Calculated properties

GaCuZnBeS₄ [#82] by LDA+U -> average electron effective mass 0.22 m₀
Ga₃VTi₄ [#140], (101)-oriented surface, 11.0 Å film by r2SCAN (remark: doubtful) -> surface energy γ 2.01 J/m2
Mn₂GeI₆, neutral V_{Mn} in a sheet, 36-atom cell by PBEsol (remark: not the ground state) -> vacuum work function 5.52 eV
Co2Al5 [P63/mmc], Rh substituting for Co (6-fold site), 1 in 8 by vdW-DF (remark: doubtful: the average over energy may be far from the value at the Fermi level itself, and can even change the other way) -> DOS within ~0.4 eV of E_F 0.266 states/eV per atom
SnAg₂Sb [#11], neutral Sn_{Ag} (site 1 of 2), 32-atom cell, from the pure elements by r2SCAN -> defect formation enthalpy ΔH_f 0.48 eV
HPbOI [Pnma], (010) surface, 6.3 Å film by sX-LDA -> EA 2.61 eV
BaMgAuGa2 [Imm2], (100) surface, 4.5 Å film by HSE06 (remark: doubtful: it includes the strain energy of another functional's geometry) -> surface energy γ 0.72 J/m2
CoPTe [#31], (100)-oriented surface, 9.0 Å film by r2SCAN -> vacuum work function 4.84 eV
Nb₃Ti₃Zr [#11], (110)-oriented surface, 7.7 Å film by HSE06 -> DOS within ~0.2 eV of E_F 0.857 states/eV per atom
Cd3Zn5S5Se3 [P1], neutral Se vacancy (next to 4 Zn), 32-atom cell, from the pure elements by PET-MAD-S 1.6 (machine-learned potential) -> defect formation enthalpy ΔH_f 4.14 eV
Ni₃MnSr₂Ge₄ [#21], Fe_{Ni} (5-fold site), 1 in 9 by PBEsol (remark: doubtful: it relaxed to a cell whose proportions differ from the given one's by over 8%) -> DOS within ~0.4 eV of E_F 0.669 states/eV per atom, DOS spin polarization near E_F -5.95 %, total spin moment m_s of the cell 9.498 μB, largest on-site spin moment 2.837 μB
Ni₂Co₃Si₁₀ [#139], Zn_{Si} (site 1 of 3), 5% Zn by HSE06 -> DOS within ~0.4 eV of E_F 0.212 states/eV per atom
GaZnAuTi [#47], neutral Ga_{Au}, 32-atom cell by r2SCAN -> mean outward relaxation of the nearest neighbours around the defect -0.015 Å, displacement d_max of the most displaced host atom 0.104 Å
Ta₂Hf₂Mo₃ZrC₄N₄ [#12] by PBEsol -> DOS within ~0.4 eV of E_F 0.366 states/eV per atom, highest zone-center phonon frequency of the computed cell 683.8 cm⁻¹
Pb₃Y [#221], Ca_{Y}, 25% Ca by PBEsol -> DOS within ~0.4 eV of E_F 0.522 states/eV per atom
Au5AgGa2 [I4/mcm], neutral Ga vacancy, 32-atom cell by HSE06 -> DOS within ~0.4 eV of E_F 0.221 states/eV per atom
Ag₄TiSc [#123] by LDA -> DOS within ~0.4 eV of E_F 0.580 states/eV per atom, DOS spin polarization near E_F 7.88 %, largest on-site spin moment 0.337 μB
Ta₂PtS₆ [#12] by r2SCAN+D3(BJ) -> a 11.87 Å, cell parameter along the b axis 3.273 Å, c lattice constant 9.951 Å
Sn₂GeSe₃ [#156], neutral Se_{Sn} (site 2 of 2), 24-atom cell, from the pure elements by HSE06 (remark: doubtful: it includes the strain energy of another functional's geometry) -> defect formation enthalpy ΔH_f 1.87 eV
HfFe₂F₈ [#121], (110)-oriented surface, 7.0 Å film by PBEsol -> valence band maximum below the vacuum level 5.63 eV
FeBaP [#129] by PBEsol -> a 3.802 Å, c lattice constant 9.844 Å, ρ_calc 5.232 g/cm^3, average nearest-neighbor distance ⟨d_NN⟩ 2.525 Å, minimum interatomic distance 2.196 Å
AgCsCl₃ [#139], neutral Cᵢ, 40-atom cell by AM05 -> DOS within ~0.4 eV of E_F 0.255 states/eV per atom
Sn₂Pt₄LaCa [#187], Sb_{Sn}, 1 in 8 by BEEF-vdW -> DOS within ~0.4 eV of E_F 0.508 states/eV per atom
europium hydride bromide (EuHBr) [#129], Na_{Eu}, 25% Na by LDA (VWN) -> total spin moment m_s of the cell 20 μB, largest on-site spin moment 6.616 μB
InNi₃ [#221], Sc_{Ni}, 1 in 24 by r2SCAN -> DOS within ~0.4 eV of E_F 0.775 states/eV per atom, DOS spin polarization near E_F -37.63 %, total spin moment m_s of the cell 4.643 μB, largest on-site spin moment 0.444 μB
Al₄RhRu₃ [#139], (100)-oriented surface, 4.2 Å film by LDA -> DOS within ~0.2 eV of E_F 1.259 states/eV per atom
Au2InSn, (100) film, about 8 Å thick ({11-20} on the underlying hexagonal axes), with Sb for the outermost In by BEEF-vdW -> DOS within ~0.2 eV of E_F 0.440 states/eV per atom
RbSO2H [C2/m], Ba substituting for Rb (5-fold site), 1 in 8 by HSE06 (remark: doubtful: the result may have an error that comes from the set-up or the analysis) -> ⟨d⟩ from the doped site to its 5 NNs 2.892 Å
TiAl8 [I4/mmm], (100) surface, 8.6 Å film by LDA -> surface energy γ 1.21 J/m2
ZrHf₄S₅Se₅ [#8], freestanding sheet, 1 layer by rVV10 -> calculated smallest valence-to-conduction band gap at the same k-point 0.793 eV
RuMoNb₆ [#139], (100)-oriented surface, 4.5 Å film by HSE06 (remark: doubtful: it includes the strain energy of another functional's geometry) -> surface energy γ 2.64 J/m2
ordered Ta₀.₂₅Nb₀.₇₅S₂ [#166] by mBEEF (remark: doubtful: it includes the strain energy of another functional's geometry) -> mixing enthalpy with respect to R3̄m TaS₂ and R3̄m NbS₂ -2.297 meV per atom